First-principles data

| crystal | space group | case | functional | remark | result |
|---|---|---|---|---|---|
| InGa2BAs4 | R3m | (11-20) surface, 5.9 Å film | r²SCAN | - | calculated band gap 0.36 eV |
| SnHgBaS₄ | Ama2, #40 | neutral tin-on-mercury antisite defect (Sn_Hg), pure-element reservoirs, 28-atom supercell | HSE06 | doubtful: it includes the strain energy of another functional's geometry | formation energy 0.20 eV |
| Ga₃La | C2/m, #12 | (001) slab, 20.8 Å thick layer | PET-OMAD-S (machine-learned potential) | - | surface energy 0.69 J/m2 |
| ordered MoS₁.₇₅Te₀.₂₅ | P3m1, #156 | neutral sulfur vacancy (V_S) (site 6 of 7), pure-element reservoirs, 36-atom supercell | r2SCAN+rVV10 | - | formation energy 3.43 eV |